Computed values

crystal, symmetry, system, method, remark, result
a-InGaZnO (In:Ga:Zn = 2:3:1), -, nearest metal to an H on metal at interstitial H (charge -1), r²SCAN, such values missed their lab check; a learned potential made the glass; most sites include a lasting rearrangement of the glass; most sites probably have a lower form, "gallium-71 quadrupolar coupling magnitude C_Q averaged across 4 sites where the atom is gallium 16.7 MHz; smallest absolute ⁷¹Ga NQCC (C_Q) across 4 sites where that atom is Ga 10.0 MHz; max abs(C_Q) of ⁷¹Ga for 4 sites with Ga as that atom 26.1 MHz; 1σ spread of the ⁷¹Ga NQCC (C_Q, absolute value) across 4 Ga-occupied sites 7.2 MHz"
gaseous PtF6, -, -, PBE0-D3(BJ)//ωB97X-D3(BJ), "the singlet is spin-contaminated, so the true gap may be twice this; strong spin-orbit coupling is left out", singlet energy relative to the triplet 16.4 kJ/mol
elementary step RuF2* + H* → RuF* + HF* on Ru(0001), -, -, harmonic transition-state theory on r2SCAN+rVV10//rev-vdW-DF2, "the same calculation in rev-vdW-DF2 missed its lab check on barriers; a lower path, on which other bonds change too, may exist", "200 °C forward rate constant per site at unit coverages, log10(k/s⁻¹) 0.6; 300 °C forward rate constant per site at unit coverages, log10(k/s⁻¹) 2.9; 400 °C forward rate constant per site at unit coverages, log10(k/s⁻¹) 4.6"
bare (110) face of tungsten, -, "reaction [S]* + ZrCl4 → Cl* + [S]ZrCl3* at a full inhibitor layer of butanethiol (bound by BuSH → C4H9* + S* + ½ H2; 2.7 per nm²), surface cell area 1.48 nm², p = 10 Pa", transition-state theory on rev-vdW-DF2//r2SCAN+rVV10, "not checked against measurements; no saddle was found; the product can fall back, so it assumes a further step that takes 1 s; the products lie above the transition state; with estimated vibrations", "common logarithm of the net per-site reaction rate in s⁻¹ at 150 °C, competition from other reactions ignored -7.5; common logarithm of the net per-site reaction rate in s⁻¹ at 250 °C, competition from other reactions ignored -8.7; common logarithm of the net per-site reaction rate in s⁻¹ at 350 °C, competition from other reactions ignored -9.5"
the reaction CHCHCC* → C2H2* + C2* on Al/Rh-terminated RhAl(110), -, -, RPBE//rev-vdW-DF2, -, activation energy from the adsorbed reactant 1.60 eV
gas-phase reaction SiO → O + Si, -, -, ωB97M-V//PBE0-D3(BJ), not checked against measurements, molar enthalpy of reaction at 298 K 800.7 kJ/mol
gas-phase reaction Rh(thd)(CO)2 + H2 → RhH(CO)2 + Hthd, -, "thd: 2,2,6,6-tetramethyl-3,5-heptanedionato", transition-state theory on ωB97M-V, not checked against measurements; the saddle lies below the separated products; oxidative addition wasn't searched, log10 of the rate per molecule in s⁻¹ at a co-reactant partial pressure of 100 Pa and 200 °C -8.6; log10 of the rate per molecule in s⁻¹ at a co-reactant partial pressure of 100 Pa and 300 °C -6.3; log10 of the rate per molecule in s⁻¹ at a co-reactant partial pressure of 100 Pa and 400 °C -4.7
polar orthorhombic (Pca21) ZrO2 with Sn on 6.25% of the cation sites and uncompensated vacancies on 1.56% of the O sites, -, "stress-free, one quasi-random Zr30Sn2O63 cell, uniform polarization reversal with oxygen crossing the cation planes, through Pbcm", r2SCAN+rVV10, this method missed its lab check; real films switch at far lower fields, "ideal coercive field from the steepest point of the switching energy profile, forward 12.5 MV/cm; intrinsic switching field from the maximum slope of the energy path, backward 12.4 MV/cm"
polar orthorhombic (Pca21) Hf0.5Zr0.5O2, -, "(001) film at -3% biaxial strain, one quasi-random Hf16Zr16O64 cell", r²SCAN, not checked against measurements, average clamped static dielectric constant 21.3; static relative permittivity ε_r along the film normal at constant strain 23.2; average high-frequency dielectric constant ε_∞ 4.90; static dielectric constant along the long a axis at fixed strain 18.6; static dielectric constant along b at fixed strain 22.1; static k value along the polar c axis at fixed strain 23.2
a-InGaZnO (In:Ga:Zn = 2:1:1), -, "H atom (neighbours Zn at 1.68 Å (which has 3 O), Ga at 1.70 Å (4 O); nearest O at 2.44 and 2.52 Å; H at 1.94 Å) at an O vacancy holding two H (charge +1; as two H on metals; the missing O was bonded to 1 In, 1 Ga and 1 Zn; nearest metals Zn at 1.7 Å, Ga at 2.0 Å, In at 2.3 Å, Ga at 2.8 Å and Zn at 3.6 Å)", HSE06 on r2SCAN geometries, a learned potential made the glass; the structure isn't a minimum in HSE06; this form is never the stable one in HSE06, s-like net spin within the atom's PAW radius 0.104 electrons
amorphous InGaZnO4 with an OH coverage of 6.9 nm⁻², -, "etch step HF(g) → F (on 1 In) + H (on 1 O) (HF splitting its H-F bond, starting over Zn and O), surface area of 1.16 nm² per cell", r2SCAN+rVV10, "one patch of a glass that a learned potential made; the surface is metastable, as it has a lower form", "ZPE correction to the activation energy from the adsorbed state -0.02 eV; ΔZPE of the transition state relative to the separated reactants 0.05 eV; zero-point vibrational energy correction to the adsorption energy before reaction 0.07 eV; zero-point energy correction to the reaction energy, from separated reactants to product 0.09 eV"
wurtzite-structure GaN containing 25 at.% magnesium and 12.5 at.% niobium relative to total cations, -, "zero pressure, single Ga30Mg12Nb6N48 SQS realization, lowest switching path found with all atoms free to move independently, 48 f.u.", r2SCAN+rVV10, -, volume per cation at the transition state 24.48 Å³; lattice parameter ratio c/a of the transition-state structure 1.614; calculated E_gap (at the transition state) 1.71 eV
bimolecular gas-phase exchange ScCl3 + AlH3 → ScHCl2 + AlH2Cl, -, -, collision-limit rate theory on ωB97M-V//ωB97X-D3(BJ), "not checked against measurements; no saddle was found, and the real rate may be far lower; the pair may be trapped as a complex", "log10 rate constant (upper bound, cm3 molecule-1 s-1, 100 °C, high-P limit) -15.3; log10 rate constant (upper bound, cm3 molecule-1 s-1, 200 °C, high-P limit) -13.7; log10 rate constant (upper bound, cm3 molecule-1 s-1, 300 °C, high-P limit) -12.6; log10 rate constant (upper bound, cm3 molecule-1 s-1, 400 °C, high-P limit) -11.8"
Mn_Al at the 180° domain wall parallel to (10-10) in hexagonal wurtzite AlN, -, "inversion domain boundary of zigzag IDB* type, charge state -1, wall area per defect 93 Å², wall advancing as a flat plane", LDA on r2SCAN+rVV10 geometries, "not checked against measurements; uncorrected for its images' field, which can attract the wall", "barrier to the wall stepping through the defect in the more favourable direction 2.861 eV; activation energy for the domain wall to step through the defect (harder direction) 3.083 eV; ΔE_barrier for the DW to pass the defect, overall, easier direction 3.109 eV; overall DW propagation barrier across the defect site (harder direction) 3.118 eV"
gaseous RhF(CO)2, -, name: dicarbonylfluororhodium, r2SCAN-D4//ωB97X-D3(BJ), not checked against measurements, IE_v 9.64 eV; IP_ad 9.58 eV; vertical electron affinity 1.60 eV; EA (adiabatic) 2.11 eV; first VDE of the corresponding monoanion 2.60 eV
"ZrO2:Be (Pca2₁, 3.12% cation-site substitution, 1.56% of O sites vacant for charge balance)", -, "(111)-oriented film at +2% biaxial strain, single Zr31BeO63 special quasirandom structure", PBEsol, not checked against measurements, average clamped static dielectric constant 30.1; static relative permittivity ε_r along the film normal at constant strain 31.7; average high-frequency dielectric constant ε_∞ 5.38; static dielectric constant along the long a axis at fixed strain 23.1; static dielectric constant along b at fixed strain 31.5; static k value along the polar c axis at fixed strain 35.7
ZnSe, F-43m, "Be on Zn's site at the coherent twin boundary on (111), a rotation twin, charge 0", HSE06 on r2SCAN geometries, not checked against measurements, "segregation energy at the site closest to the fault plane (negative = bound) 0.018 eV; ΔE_seg (most favorable site near the fault, negative = segregation favored) -0.002 eV"
electron-attachment-induced fragmentation of vapor-phase HC3N into NCCC⁻ and neutral H, -, parent molecule: cyanoacetylene, B2GP-PLYP-D3(BJ)//ωB97X-D3(BJ), not checked against measurements, "E_th (thermochemical, 0 K) 1.44 eV"
beta-Si3N4, -, "complex of a N vacancy defect and an Al dopant on a Si site, most favourable atomic arrangement for each defect charge", HSE06, not checked against measurements, "relaxation volume ΔV_rel of the 0 charge state -0.3 Å³; slope of the defect formation energy versus biaxial strain in the (001) plane (tensile positive) for charge state 0 57 meV/%; strain derivative of the defect formation energy for uniaxial stress along [100] (tensile strain positive), charge state 0, minimum over defect orientations -10 meV/%; highest slope of formation energy vs. tensile strain among defect orientations, uniaxial stress along [100], charge 0 36 meV/%"
otherwise H-covered Ge(001)-2×1, -, "gain peak (mostly the Ge-H stretch of GeH bonded to two Ge) in the infrared difference spectrum (after less before, reacting groups only, field normal to the surface, 20 cm-1 line width) of the step GeH3* → GeH* + H2(g) (at the two atoms of one dimer (Ge-GeH3 and Ge-H)), 2.6 nm² cell", r2SCAN+rVV10, the product may have lower forms, harmonic wavenumber 1812 1/cm
Pt(001)/P4mm-BaTiO3(001)/Pt(001) junction in short circuit, -, "17 cation-containing layers, BaO facing the electrodes, film at -2% equibiaxial strain, face-centred cubic Pt strained into registry with it, atomically abrupt, monodomain", PBEsol on r2SCAN+rVV10 geometries, the same calculation in HSE06 missed its lab check; a band edge may be pinned at the Fermi level, φ_Bn at the interface where P points from the electrode into the film 0.29 eV; electron injection barrier at the electrode to which the polarization points 0.72 eV; hole barrier Φ_h at the interface with negative bound polarization charge 1.58 eV; depth of the valence-band maximum below the electrode Fermi level (P toward the interface) 1.15 eV
wurtzite GaN with Zn on 16.7% of the cation sites and Zr on 16.7% of the cation sites, -, "(0001) film at +2% biaxial strain, one quasi-random Ga32Zn8Zr8N48 cell, single domain", LDA, not checked against measurements, C11 276 GPa; C12 122 GPa; C13 111 GPa; C33 234 GPa; C44 81 GPa
gas-phase dissociative ionization e⁻ + nOctSH → CH3CH2CH2CH2CH2CH2CH2CH2S⁺ (rearranged) + H + 2 e⁻, -, parent molecule: 1-octanethiol, PBE0-D3(BJ)//ωB97X-D3(BJ), not checked against measurements, "E_th (thermochemical, 0 K) 10.09 eV"
aqueous [La(OH)(H2O)7]²⁺, -, "dodecahedral, singlet", ωB97M-V/SMD//B3LYP-D4 with 12 explicit outer waters, -, average total charge on the outer waters (IAO analysis) 0.32 e
bcc Mo(100) roughened by a compact island of about half a monolayer of its own atoms, -, periodic surface cell of 159 Å², r²SCAN, not checked against measurements; the bare face reconstructs in this cell, k∥-conserving fraction of electron reflection 0.38; fraction of electrons undergoing interband reflection 0.43
GaF3(01-12) plus one GaF3 unit, -, "reaction Ga* + 3 F* + 3 CH4(g) → Ga(CH3)3(g) + 3 HF(g) at the added Ga atom (originally bonded to 6 F), surface area of 2.01 nm² per cell", HSE06-D3(BJ)//r2SCAN+rVV10, r2SCAN+rVV10 missed its lab check on which materials etch, net reaction energy per atom removed 5.18 eV
gaseous TaHF2, -, name: difluorohydridotantalum, B2GP-PLYP-D3(BJ)//ωB97X-D3(BJ), not checked against measurements; a ground state's spin is unsure, IE_v 8.39 eV; IP_ad 8.10 eV; vertical electron affinity 0.82 eV; EA (adiabatic) 0.85 eV
3C-SiC, -, "F dopant on a C site, defect charge +3, concentration 1e20 cm⁻³, carrier-phonon scattering not included", HSE06 (partly with r2SCAN force constants) + T-matrix and Boltzmann transport, "the same calculation in r2SCAN missed its lab check on dopants that give free carriers; rough, as a distortion around the defect is nearly unstable", "κ_L (300 K, defect mass perturbation only) 520 W/m-K"
zircon-type ZrSiO4, -, "complex of an interstitial H atom and a F dopant on an O site, charge -1, C1 symmetry, local vibrational mode: the highest of 4, mainly a stretch of Si-H", HSE06 at r2SCAN's lattice, -, harmonic wavenumber 2313 1/cm
AlN, -, "Ge dopant on a N site, charge +1, spin 1, about Cs symmetry, nucleus: Al with 3 N at 1.86 to 1.88 Å and 1 Ge at 2.28 Å, 2.28 Å from the atom with the most spin", r2SCAN on HSE06 geometries, "the sign means little, as η is near 1", ²⁷Al C_Q -4.49 MHz
gas-phase reaction Sc(tfac)3 → Sc(tfac)2 + tfac, -, tfac: trifluoroacetylacetonato, a collision-limit estimate on PBE0-D3(BJ), not checked against measurements; the functionals disagree widely, "log10(k∞,max/s⁻¹) at 200 °C -26.6; log10(k∞,max/s⁻¹) at 300 °C -18.3; log10(k∞,max/s⁻¹) at 400 °C -12.4"
"(0001)-oriented wurtzite-phase ZnO, surface-hydroxylated to 5.6 bridging OH groups/nm²", -, "C atom (in C2F3O2; bonded to 3 F and C) of the adsorbed product of the step OH* + CF3COOH → O2CCF3* + H2O, adsorbate coverage of 0.92 per nm²", r2SCAN+rVV10, the slab has an unscreened polarization field; the product may have lower forms, minimum bond distance r_min(C–F) 1.33 Å; largest bond length d(C–F) 1.36 Å; C-C bond distance 1.55 Å; vertical distance above the highest heavy atom of the adsorbate-free surface 2.6 Å